r2SCAN+U predicts that ThPaV2O8 (I-4, tetragonal) has an effective mass of electrons in the (001) plane of 7.5 m_0 and a me* along c of 4.8 m_0. r2SCAN meta-GGA predicts that Rb2ScSi4O10F (P21/m) has an electron mass parallel to the b-axis of 0.50 m_0, an effective electron mass at 5° to the [101] direction of 0.51 m_0 and an effective electron mass at 4° to the [10−1] direction of 0.54 m_0. r2SCAN meta-GGA predicts that K3Cu2PdF9 (P4/mmm) has an effective mass of electrons in the (001) plane of 2.2 m_0 and a me* along c of 21 m_0. r2SCAN meta-GGA predicts that lutetium vanadate (P4/nbm, tetragonal) has an effective mass of electrons in the (001) plane of 2.2 m_0 and a me* along c of 1.3 m_0.